Crystal; Symmetry; System; Method; Remark; Result
baddeleyite-type HfO2; -; Ti(Hf)–Vac(O) complex, O site in a shell of 3 Hf, mean radius 2.08 Å, charge states 0 and -1 with net moments of 2 μB and 1 μB respectively, the -1 state being metastable; r2SCAN; "the spin is unsure; this method missed its lab check"; "(0/1−) defect level above the top of the valence band 3.74 eV; (0/1−) defect level below the bottom of the conduction band 0.85 eV"
HfZrO4; Pc; vacancy of Hf, net spin 1 μB at charge -3 and 0 μB at charge -4; DD-r²SCAN; one charge is never the lowest (negative U); "(3−/4−) defect level above the top of the valence band 2.16 eV; (3−/4−) defect level below the bottom of the conduction band 4.17 eV"
α-Al2O3; R-3c; C on O's site next to Ga on Al's site, in its lowest form at each charge; HSE06; not checked against measurements; "(1−/2−) defect level above the top of the valence band 5.25 eV; pressure derivative of the (-1/-2) level position above the valence-band maximum 33 meV/GPa; pressure coefficient of EC − ε(-1/-2) 19 meV/GPa"
β-Ga2O3; -; Mg(Ga)–Vac(Ga) complex, 4-fold O-coordinated Ga site (mean distance 1.84 Å) and 6-fold O-coordinated Ga site (mean distance 2.00 Å), total magnetic moment 2 μB for q = -2 and 1 μB for q = -3, metastable configuration for q = -3; DD-r²SCAN; "the pair isn't bound at some charges; its two charges lie on unlike sites"; "(2−/3−) defect level above the top of the valence band 3.47 eV; (2−/3−) defect level below the bottom of the conduction band 2.07 eV"